Hf-Cu-In compound HfCu₈In₃ (No. 1), Cu_In⁰ defect (next to 12 Cu and 4 In), pure-element reservoirs, 36-atom supercell / PET-OMAD-S (machine-learned potential) / defect formation enthalpy ΔHf: 0.39 eV
hafnium tantalum carbide HfTa₅C₅ (No. 12), Nᵢ⁰ defect, pure-element reservoirs, 33-atom supercell / DFT-PBEsol / defect formation enthalpy ΔHf: -1.83 eV
hcp Cd, V_Cd⁰ defect, pure-element reservoirs, 36-atom supercell / DFT-PBEsol (remark: doubtful: it relaxed to a cell whose proportions differ from the given one's by over 8%) / defect formation enthalpy ΔHf: 0.00 eV; vs measured: Cd (hcp, P63/mmc): vacancy formation energy = 0.41 eV (differential dilatometry)
Pb7SeTe6 (I4/mmm), neutral Pb-on-Te antisite (site 2 of 3), 28-atom cell, from the pure elements / hybrid DFT (HSE06) (remark: doubtful: it includes the strain energy of another functional's geometry) / defect formation enthalpy ΔHf: 1.87 eV
Al₇AsP₆ (No. 160), V_Al⁰ defect (site 6 of 7), pure-element reservoirs, 56-atom supercell / hybrid DFT (HSE06) (remark: doubtful: it includes the strain energy of another functional's geometry) / defect formation enthalpy ΔHf: 5.73 eV
TaW3S3Se5 (Cm), neutral Se vacancy (site 1 of 5), 24-atom cell, from the pure elements / r²SCAN+rVV10 / defect formation enthalpy ΔHf: 3.46 eV
ScPt3Al2 (P63/mmc), neutral Sc vacancy, 48-atom cell, from the pure elements / r²SCAN+rVV10 (remark: doubtful) / defect formation enthalpy ΔHf: 4.67 eV
indium gallium arsenide InGa₇As₈ (No. 6), In_Ga⁰ defect (site 2 of 7), pure-element reservoirs, 32-atom supercell / DFT (r2SCAN) / defect formation enthalpy ΔHf: 0.25 eV
TiPt2CuAl2 (P2/m), neutral Al vacancy (next to 2 Al, 2 Cu, 4 Pt and 2 Ti), 36-atom cell, from the pure elements / PET-OMat-S (machine-learned potential) / defect formation enthalpy ΔHf: 1.88 eV
AlBaFSi (No. 129), V_F⁰ defect, pure-element reservoirs, 32-atom supercell / DFT (r2SCAN) / defect formation enthalpy ΔHf: 5.71 eV
Sc-Ti-Mn compound ScTiMn₄ (No. 216), Ti_Sc⁰ defect, pure-element reservoirs, 24-atom supercell / MACE-MPA-0 (machine-learned potential) / defect formation enthalpy ΔHf: -0.51 eV
hafnium zirconium carbide HfZr₅C₅ (No. 2), V_Zr⁰ defect (site 3 of 3), pure-element reservoirs, 33-atom supercell / r²SCAN+SOC (remark: doubtful: it includes the strain energy of another functional's geometry) / defect formation enthalpy ΔHf: 6.50 eV
Y2Sc3AlN6 (C2), neutral N vacancy (site 1 of 3), 48-atom cell, from the pure elements / DFT (r2SCAN) / defect formation enthalpy ΔHf: 3.47 eV
CSb₂Ti₆ (No. 189), Nᵢ⁰ defect, pure-element reservoirs, 27-atom supercell / PET-OMat-S (machine-learned potential) / defect formation enthalpy ΔHf: -1.82 eV
Ni3CuAl2 (P4/mmm), neutral Ni vacancy (next to 4 Al, 4 Cu and 6 Ni), 24-atom cell, from the pure elements / DFT (r2SCAN) / defect formation enthalpy ΔHf: 1.09 eV
V-Ni-Al compound VNi₂Al (No. 123), v_V⁰ defect, pure-element reservoirs, 32-atom supercell / DFT (r2SCAN) / defect formation enthalpy ΔHf: 2.30 eV